Simulation summary

Compound	System	Functional	Remark	E_des of the etch product [eV]
F-covered monoclinic ZrO₂(1̄11), 18.0 F atoms/nm²	reaction ZrCl4* → Zr vacancy + ZrCl4(g) at a top Zr atom (originally bonded to already come out onto the surface, 6.4 Å from its site, and has 6 F), in a rebuilt form of the surface, 1.33 nm² cell	HSE06-D3(BJ)//r2SCAN+rVV10	not checked against measurements; a state may be metastable; the surface has many rebuilt forms, and lower ones may exist; the surface is metastable, as it has a lower form	2.19